Simulation summary

β-silicon nitride (P6₃/m), substitutional C on the Si site complexed with a vacancy on the N sublattice, charge +3, on the N site with 3 Si at 1.73 Å, atom: N with 1 C at 1.40 Å and 2 Si at 1.82 to 1.84 Å, 1.4 Å from the defect | r2SCAN ΔSCF (remark: such values missed their lab check) | N 1s XPS chemical shift vs. the equivalent site in the defect-free crystal 2.64 eV | N 1s core-level shift with respect to the site-averaged pristine bulk value 2.74 eV | initial-state N 1s binding-energy shift with respect to the corresponding site in the pristine crystal 2.85 eV | final-state relaxation contribution to the N 1s BE shift from the perfect-lattice value at the same site -0.21 eV